Computed values

Within DFT-PBEsol, Cr5Au3 (space group P4/mmm) (remark: doubtful) is found to have a mass density of 12.38 g/cm³, a mean distance to the closest neighbouring atom of 2.560 Å, a lattice constant a of 3.033 Å, a c lattice constant of 12.41 Å and a mean first-shell distance at the Cr site of 2.782 Å.
Within DFT-PBEsol, Ag$_{2}$CuAsSe$_{4}$ (space group Ama2) is found to have a formation energy of -0.01 eV/atom.